With LAK on r²SCAN geometries, we obtain for an O atom (of a hydroxyl; neighbours In at 2.14 Å (which has 6 O), In at 2.34 Å (6 O), In at 2.43 Å (5 O); H at 0.969 Å; 0.97 Å from the defect) at interstitial H (charge +1; as a hydroxyl; nearest metals In at 2.5 Å, In at 2.8 Å, In at 2.9 Å, In at 3.1 Å and In at 3.1 Å) in amorphous In-Ga-Zn-O (In:Ga:Zn = 3:1:1) (remark: such values missed their lab check; a learned potential made the glass) a ¹⁷O C_Q of -6.12 MHz and an electric-field-gradient (EFG) asymmetry η of 0.69. Calculations on the gas-phase abstraction CuI + SiH3 → Cu + SiH3I with PBE0-D3(BJ)//ωB97X-D3(BJ) (remark: the same calculation in ωB97M-V missed its lab check on transition metals' reaction enthalpies) yield a reaction enthalpy ΔHr (298 K) of -40.7 kJ/mol. With RPBE//rev-vdW-DF2, we obtain for β′-MoO3 [P21/c] (remark: not checked against measurements) a heat of formation at 298 K from solid molybdenum and O2 gas at 1 bar, with harmonic phonons of -1.767 eV atom⁻¹. Calculations on the aqueous cleavage of the Si-O bond of SiF3-OSi(OH)2F (a cluster model of SiO2) by water (helped by H3PO4) (3 further explicit waters, etchant at 1 mol/L, associative path) with ωB97M-V/SMD//B3LYP-D4 (remark: this method missed its lab check) yield a complexation free energy at 25 °C (reactant complex minus separated reactants) of 5.6 kJ/mol, a ΔG(INT1, adduct) at 25 °C relative to separated reactants of 16.0 kJ/mol, a G_rel of the 2nd TS (H transfer, 25 °C, reference: reactants at infinite separation) of 27.6 kJ/mol, a free energy of intermediate 2 (an adduct) with respect to the isolated reactants at 25 °C of 14.9 kJ/mol, a Gibbs free energy of TS3 (Si-O bond cleavage and H transfer) relative to the separated reactants at 25 °C of 36.7 kJ/mol and a ΔG of the product complex vs. separated reactants (25 °C) of 28.1 kJ/mol. With ωB97M-V/C-PCM//B3LYP-D4, we obtain for the acid hydrolysis of the Si-O bond in Si(OCH3)2(CH2CH2CH3)-OCH3 by aqueous H3O⁺ (3 extra explicit H2O, [etchant] = 1 M, associative pathway) (remark: this method missed its lab check; the change with temperature is unreliable; probably too high, as the hydronium must stay beside the bond) a common logarithm of the transition-state theory (TST) rate per bond per second in 1 molar etchant at 80 °C of -1.0 and a common logarithm of the transition-state theory (TST) rate per bond per second in 1 molar etchant at 160 °C of -0.2. Calculations on the reaction AlH2(iPr-amd)* → AlH(iPr-amd)* + H* on Al/Ni-terminated NiAl(110) (iPr-amd: N,N'-diisopropylacetamidinate) with harmonic transition-state theory on r²SCAN+rVV10//rev-vdW-DF2 (remark: the same calculation in rev-vdW-DF2 missed its lab check on barriers) yield a log10 of the forward rate coefficient in s⁻¹ at 200 °C of 13.0, a log10 of the forward rate coefficient in s⁻¹ at 300 °C of 13.1, a log10 of the forward rate coefficient in s⁻¹ at 400 °C of 13.1, a base-10 logarithm of the per-site reverse rate constant in s⁻¹ at 300 °C and unit coverages of 11.2 and a common logarithm of the reaction probability per molecule striking the surface from the gas at 300 °C of 0.0. With RPBE, we obtain for the Σ5 (310) symmetric tilt grain boundary about the [001] axis in L12 Al3Sc, with Mn substituting for Sc (segregant areal density 0.95 nm^-2) (remark: not checked against measurements) a lowest segregation energy relative to the same kind of site in bulk Al3Sc (negative if bound) of -0.35 eV. Calculations on AlCl3 adsorbed on the (110) facet of Al3Ti with Al as the terminating layer with optB88-vdW//rev-vdW-DF2 (remark: the same calculation in rev-vdW-DF2 missed its lab check) yield a chemisorption or physisorption energy (negative if bound) of -2.05 eV and a formation energy relative to Al(s), HCl(g) and H2(g) of -5.33 eV. Calculations on Co(CO)3* → Co(CO)2* + CO* on Co(0001) with harmonic transition-state theory on RPBE//rev-vdW-DF2 (remark: a ligand is bound by another atom than usual; the program warned about an electronic state) yield a log10 of the forward rate coefficient in s⁻¹ at 200 °C of 9.3, a log10 of the forward rate coefficient in s⁻¹ at 300 °C of 9.9 and a log10 of the forward rate coefficient in s⁻¹ at 400 °C of 10.2. Calculations on V_O–F complex near the a-Al2O3/a-InGaZnO4 interface (depth in a-InGaZnO4 = 1.5 Å, relative to interface 1) with r2SCAN (remark: one site in one model; a nearby site is lower; a lower state of another sort isn't counted; a lower structure may be missing; not checked against measurements) yield a F binding energy with EF at the valence band edge of a-InGaZnO4 (free-atom reference, positive = bound) of 4.12 eV, a F binding energy with EF at midgap of a-InGaZnO4 (free-atom reference, positive = bound) of 4.88 eV and an Eb(F) at EF = EC of a-InGaZnO4 (vs. free F atom, Eb > 0 means bound) of 5.63 eV. Calculations on the point defect C_i in In3AlAs4 [P-43m] (ordered alloy) with r²SCAN+rVV10 yield a dNN(C–As) at q = +2 of 1.89 angstrom, a dNN(C–Al) at q = +1 of 1.89 angstrom and a dNN(C–As) at q = 0 of 1.85 angstrom. With CCSD(T)//PBE0-D3(BJ), we obtain for the gas-phase reaction Zr(NMe2)4 + NH3 → Zr(NH2)(NMe2)3 + HNMe2 (remark: not checked against measurements) a ΔrH(298 K) of 9.7 kJ/mol. With rev-vdW-DF2, we obtain for a lone ruthenium adatom on monolayer WS2 (remark: the same calculation in r2SCAN+rVV10 missed its lab check on metal adatoms) an atomic adsorption energy with respect to the isolated atom (negative means binding) of -2.875 eV. Calculations on the band of the antisymmetric Hf-O stretch of O bonded to C and Hf (one mode per cell) at the reacting site after the step O-H* + Hf(OMe)4 → O-Hf(OMe)3* + MeOH on (101)-oriented alpha-cristobalite SiO2 with 4.9 Q3 Si-OH surface sites per nm² (computational cell 1.6 nm² in area) with PBEsol (remark: such values missed their lab check in r2SCAN+rVV10; the product may have lower forms; less sure, as it couples to atoms that were held) yield a harmonic frequency of 460 cm^-1. Calculations on the reaction Mo((CH3)3CN)2(N(CH3)2)2* → Mo((CH3)3CN)2(N(CH3)2)* + N(CH3)2* on Mo(110) precovered with 9.1 NH per nm² (slab area 1.75 × 10⁻¹⁴ cm² per cell) with r²SCAN+rVV10//rev-vdW-DF2 (remark: the same calculation in rev-vdW-DF2 missed its lab check on clean surfaces' barriers; it may split as it lands; the layer rearranges into a higher form than its reference, and a lower one may exist) yield a transition-state energy relative to the adsorbed reactant of 0.48 eV. Calculations on the point defect Er_W in 2H-WSe2 [P63/mmc] with G0W0 from r²SCAN + r²SCAN+rVV10 relaxation energies (remark: a charge may not be stable; not converged with the cell's size; not checked against measurements; 4f levels left out) yield an ε(2-/3-) − Ev of 1.45 eV. Calculations on a surface Ti atom (bonded to 7 Si, and to Cl of the adsorbate; 0.1 Å above the adsorbate-free surface's top heavy atom) beside intact adsorbed AlCl3 on bare, unpassivated (001) surface of the C54 polymorph of TiSi2 (adsorption density 0.64 nm⁻²) with r²SCAN+rVV10 (remark: the thin slab distorts; the surface is metastable, as it has a lower form; at best metastable, as a reacted form is lower; a bond of the surface opens) yield a min. Ti-Si bond distance of 2.57 angstrom, a maximum bond distance r_max(Ti–Si) of 2.90 angstrom and a r(Ti_surf–Cl_ads) of 2.52 angstrom. Calculations on In–N bond cleavage in In(OH)F(H2O)-NHIn(OH)2(H2O) (a cluster model of InN) by OH⁻ in aqueous solution (3 additional explicit water molecules, 1 M etchant, hydrolysis) with ωB97M-V/C-PCM//B3LYP-D4 (remark: this method missed its lab check; the change with temperature is unreliable; the metal has fewer neighbors than in many solids, so may react far more easily than its film; the metal may hold too few waters; ωB97M-V's barriers on metals are below measured ones; forms with a further bridge, which can be much lower, were left out) yield a common logarithm of the transition-state theory (TST) rate per bond per second in 1 molar etchant at 80 °C of 5.6. With ωB97M-V//PBE0-D3(BJ), we obtain for the gas-phase reaction GaH2(vinyl) → GaH2 + vinyl (remark: not checked against measurements) a BDE_298 of 353.5 kJ/mol, a ΔG (298 K, 1 bar) of 305 kJ/mol, a ΔG (500 K, 1 bar) of 273 kJ/mol and a ΔG (700 K, 1 bar) of 240 kJ/mol. Calculations on Pca2₁ ZrO2 with 3.12% Y on cation sites and 1.56% F on anion sites (no applied stress, Zr31YO63F quasirandom supercell (one configuration), homogeneous reversal via polar-spacer layer interchange) with r²SCAN+rVV10 (remark: not checked against measurements) yield a ferroelectric switching barrier of 48.4 meV per formula unit, a ΔE between final and initial polarization states, E_final − E_initial, with dopants kept on their original sites of 15.9 meV per formula unit and a spontaneous polarization Ps (half the switched charge along c) of 52.2 μC cm⁻². Calculations on gaseous PtI4⁻ (doublet, anion of: platinum tetraiodide) with ωB97X-D3(BJ) yield a ZPE correction of 0.069 eV, a lowest vibrational frequency in the harmonic approximation of 27 cm^-1 and an ω_max (harmonic) of 227 cm^-1. With PBEsol on rescaled r²SCAN geometries, we obtain for a free-standing 0.6 nm diameter [100] nanowire of CoSi2 [Fm-3m] (longitudinal transport at 300 K, one 12-atom Co4Si8 unit per period) (remark: not checked against measurements; partly reconstructed from the ideal cut) a ballistic conductance for a Fermi level shift of -0.2 eV of 1.95 G₀, a ballistic conductance for a Fermi level shift of -0.1 eV of 1.75 G₀, a ballistic conductance for a Fermi level shift of +0.1 eV of 0.949 G₀ and a ballistic conductance for a Fermi level shift of +0.2 eV of 0.830 G₀. With transition-state theory on rev-vdW-DF2//r²SCAN+rVV10, we obtain for the reaction O-H* + O-AlCl2* → (O)2AlCl* + HCl (later ligand exchange; following O-H* + AlCl3 → O-AlCl2* + HCl; the grafted Al is bonded to one O and one OH of the surface) on Si(100)-(2×1), with one OH and one H on each dimer, and every OH on the same side of the row (1.18 nm² cell) (remark: r2SCAN+rVV10 missed its lab check on barriers; the products lie above the transition state) a log10[k(100 °C)/s⁻¹] of 1.1, a log10[k(200 °C)/s⁻¹] of 3.6, a log10[k(300 °C)/s⁻¹] of 5.2 and a log10[k(400 °C)/s⁻¹] of 6.3. With PBEsol ΔSCF on r²SCAN+rVV10 geometries, we obtain for an O atom (bonded to 2 H, and to Hf of the surface; donating an H bond to O) of intact adsorbed H2O on amorphous HfO2 with 6.7 OH per nm² (coverage 0.84 per nm²) (remark: not checked against measurements; one small patch, and a learned potential made the glass) a shift in O 1s core ionisation energy relative to oxygen attached to 2 H in H2O gas of -2.14 eV.